| formula | space group | case | theory | remark | result | measured |
|---|---|---|---|---|---|---|
| Sc2Se3 | Immm | - | LDA | - | lowest zone-center optical phonon frequency (negative if imaginary) 71.71 cm-1 | - |
| GaAl₂AsP₂ | Cm | - | PBEsol | - | directional harmonic mean hole mass ⟨1/mh*⟩⁻¹ 0.287 m₀; G_Hill 45.50 GPa; aggregate Young's modulus Y (VRH) 115.0 GPa; Voigt-Reuss-Hill Poisson ratio ν_VRH 0.264; HV (empirical estimate) 6.871 GPa | - |
| MgHfPtZn | F4̄3m | - | PBEsol | - | electronic density of states near the Fermi level (within about 0.2 eV) 0.452 states/eV per atom; avg. Fermi velocity vF 4.301 10⁵ m/s; G_Hill 49.47 GPa; aggregate Young's modulus Y (VRH) 132.2 GPa; single-crystal elastic constant C11 166.1 GPa; single-crystal elastic constant C12 118.4 GPa | - |
| CoPdAgIn | Pmmm | - | HSE06 | without LO-TO splitting | maximum zone-center phonon frequency (no LO-TO splitting) 188 cm-1 | - |
| LaSi₂NbO₈ | I4̄ | - | PBEsol | - | Debye temperature (elastic) 503.9 K | - |
| Ca2LaC2 | R-3m | - | r2SCAN+rVV10 | - | volume per atom 24.4 Å³ per atom | - |
| ZrTiSi₂O₈ | Immm | - | rigid-ion Morse (force field) | - | volume per atom 10.0 Å³ per atom | - |
| RhGaS | Pmn21 | +2% uniaxial strain along [010] | rMS-RPBEl | - | strain energy Es 3.296 meV per atom; applied uniaxial stress (σ > 0 for tension) 3.249 GPa | - |
| K₄Na₂AsSb | P6̄m2 | - | r2SCAN0 | - | theoretical minimum direct energy gap 1.630 eV | - |
| A15 V3Ir | Pm-3n | +0.75% shear strain between [001] and [110] | HSE06 | - | theoretical bandgap 0.00 eV | unstrained V3Ir (A15, Pm-3n): band gap 0 eV (a metal, no gap) |
| V₃Mo₃Al₂C₄ | P3m1 | - | WC | - | electronic density of states near the Fermi level (within about 0.4 eV) 0.644 states/eV per atom | - |
| KInSe2 | P-3m1 | - | rev-vdW-DF2 | - | directional harmonic mean hole mass ⟨1/mh*⟩⁻¹ 0.586 m₀; G_Hill 20.78 GPa; aggregate Young's modulus Y (VRH) 52.57 GPa; single-crystal elastic constant C11 70.23 GPa; single-crystal elastic constant C12 26.96 GPa | - |
| CsKNaSb | P-3m1 | - | r2SCAN+D3(BJ) | doubtful: it includes the strain energy of another functional's geometry | ΔEf -0.58 eV/atom | - |
| CrMoRu | Imma | - | r2SCAN | doubtful | formation energy referenced to the Fd3̄m phases of Cr₂Ru and Mo₂Ru 27.29 meV per atom | - |
| InBiO4 | Cmmm | -0.75% biaxial strain in the (001) plane | SevenNet-l3i5 (machine-learned potential) | - | strain energy Es 0.959 meV per atom; half-trace of the in-plane stress tensor (compression negative) -1.479 GPa | - |
| CuAl₂Ga₃O₈ | R3m | - | r2SCAN | - | ΔEf -2.23 eV/atom | - |
| ZrPtPdIn | F4̄3m | - | HSE03 | - | K0 163 GPa | - |
| GaAl₃P₃Sb | P3m1 | - | MACE-MPA-0 (machine-learned potential) | - | ΔEf -0.41 eV/atom | - |
| RuCuAl₂ | R3m | - | PET-OMat-S (machine-learned potential) | - | volume per atom 14.1 Å³ per atom | - |
| Hg₂Ag₃ | C2/m | - | vdW-DF-cx | - | volume per atom 17.7 Å³ per atom | - |
| CsKGaInCl₆ | R3 | - | optB88-vdW | - | directional harmonic mean hole mass ⟨1/mh*⟩⁻¹ 1.078 m₀ | - |
| Ba2BiNbO6 | C2/m | +0.8% uniaxial strain along [001] | r2SCAN | without LO-TO splitting | maximum zone-center phonon frequency (no LO-TO splitting) 748 cm-1 | - |
| Pb₂Cd₂S₃Se | R3̄m | - | PET-MAD-S 1.6 (machine-learned potential) | - | lowest zone-center optical phonon frequency (negative if imaginary) 43.32 cm-1 | - |
| Pd3PtSn4 | Pm | - | r2SCAN | - | volume per atom 19.5 Å³ per atom | - |
| monoclinic LiMnO2 | C2/m | - | HSE06 | not the ground state | lowest zone-center optical phonon frequency (negative if imaginary) 86.90 cm-1 | - |
| Pd₂PtSn | P4/mmm | -4.5% biaxial strain in the (001) plane, other dimensions held | rVV10 | - | avg. Fermi velocity vF 2.492 10⁵ m/s; strain energy Es 88.35 meV per atom; half-trace of the in-plane stress tensor (compression negative) -20.95 GPa | - |
| CaZnGa₃ | I4̄m2 | - | PET-OMat-S (machine-learned potential) | - | G_Hill 26.50 GPa; aggregate Young's modulus Y (VRH) 67.69 GPa; single-crystal elastic constant C11 78.31 GPa; single-crystal elastic constant C12 31.67 GPa; single-crystal elastic constant C13 34.67 GPa; single-crystal elastic constant C33 101.4 GPa | - |
| ClI | P21/c | - | B1WC | - | theoretical bandgap 2.13 eV | - |
| K₄SeSO₆ | P3m1 | - | r2SCAN+D3(BJ) | - | theoretical minimum direct energy gap 4.895 eV | - |
| CdHgZn₄S₂Te₄ | C222 | - | PET-MAD-S 1.6 (machine-learned potential) | - | transverse sound velocity vt of the polycrystalline aggregate 1.919 km s⁻¹; Debye temperature (elastic) 212.3 K | - |
| InGaTe₂ | R3m | - | r2SCAN+D4 | - | theoretical bandgap 0.70 eV | - |
| Al4PAs2Sb | P-42m | -1.2% uniaxial strain along [110] | PBEsol | - | volume per atom 23.6 Å³ per atom | - |